Simulation summary

DD-RSH-CAM with spin-orbit coupling run on zinc-blende BePo (F-43m) finished: computed E_g = 1.56 eV
r²SCAN+rVV10 run on GdGaCl (P-3m1) (remark: without scattering by electrons or spins) finished: κ_L along a at 300 K (BTE, r2SCAN) = 9.10 W/mK, b-axis κ_l at T = 300 K obtained by solving the BTE with the r²SCAN functional = 9.10 W/mK, c-axis κ_lat at 300 K from first-principles Boltzmann transport (r²SCAN) = 0.91 W/mK, isotopically pure average lattice thermal conductivity at 300 K (r2SCAN, BTE) = 6.49 W/mK, LTC in the direction of easiest heat flow at 300 K from the phonon Boltzmann equation at the r2SCAN level = 9.10 W/mK
r²SCAN run on monoclinic TiMoS3 (P21/m) finished: mass per unit volume = 4.69 g cm⁻³, energy above the convex hull of competing phases = 30 meV atom⁻¹, E_coh = 5.05 eV per atom, density of states at the Fermi level = 0.36 per eV per atom
r²SCAN+U+rVV10 run on Ba2TiOF6 (Cc), (130) surface finished: E_surf = 0.49 J/m²